At the r2SCAN meta-GGA level, ScAgSn (Pnma) (spin-unpolarized) shows a shear modulus of 39 GPa and an elastic modulus (E) of 102 GPa.
According to r2SCAN meta-GGA, CuBe3 (P6_3/mmc) has a shear modulus of 86 GPa and an elastic modulus (E) of 215 GPa.
According to r2SCAN meta-GGA, La3Ti2N6 (I4/mmm) has a shear modulus of 77.8 GPa and an elastic modulus (E) of 201 GPa.
According to r2SCAN+U, FeSiO2(OH)2 (Pm) has a shear modulus of 83 GPa and an elastic modulus (E) of 212 GPa.
According to r2SCAN+U, Be2WMoO8 (P3_221) has a shear modulus of 21 GPa and an elastic modulus (E) of 43 GPa.
At the GGA-PBE level, YNi3Al2 (P6/mmm) shows a shear modulus of 61.7 GPa and an elastic modulus (E) of 159 GPa.
According to r2SCAN meta-GGA, GdMn2 (Cmcm) has a shear modulus of 31 GPa and an elastic modulus (E) of 76 GPa.
According to r2SCAN+rVV10, B2O3 (P2_1) has a shear modulus of 64 GPa and an elastic modulus (E) of 150 GPa. As measured, B2O3 (amorphous) has a shear modulus of 6.9 GPa and a Young's modulus of 17.5 GPa.
According to r2SCAN meta-GGA, MgAg3Al2 (P-3m1) (no spin) has a shear modulus of 30 GPa and an elastic modulus (E) of 81 GPa.
At the r2SCAN meta-GGA level, EuTaO2N (Pmma) shows a shear modulus of 110 GPa and an elastic modulus (E) of 280 GPa.
According to GGA-PBE, LiAu4 (I4/m) has a shear modulus of 28.2 GPa and an elastic modulus (E) of 78 GPa.
According to GGA-PBE, ReIr (Pmma) has a shear modulus of 231 GPa and an elastic modulus (E) of 575 GPa.
At the GGA-PBE level, Ba2Nb5O9 (P4/mmm) shows a shear modulus of 104.9 GPa and an elastic modulus (E) of 263 GPa.
At the r2SCAN meta-GGA level, AlB2 (P6/mmm) shows a shear modulus of 125 GPa and an elastic modulus (E) of 309 GPa. When it is measured, the Young's modulus is 500 GPa (single crystal, platelets, tensile, in platelet plane).
According to r2SCAN meta-GGA, Ti2TcAu (Fm-3m) has a shear modulus of 39 GPa and an elastic modulus (E) of 109 GPa.
According to r2SCAN meta-GGA, Ruddlesden–Popper K2SrTa2O7 has a shear modulus of 61 GPa and an elastic modulus (E) of 155 GPa.